TiN(111) fully covered by F atoms sitting where the next N layer would be, reaction F* + MoO2Cl2 → MoO2FCl2* (bound by one of its O in the place of that F), 0.93 nm² cell / optB88-vdW//r²SCAN+rVV10 (remark: r2SCAN+rVV10 missed its lab check on barriers; a higher saddle may lie on the way; includes a rearrangement of the surface; the saddle may be that of another motion) / activation energy E$_a$ referenced to the adsorbed state: 0.02 eV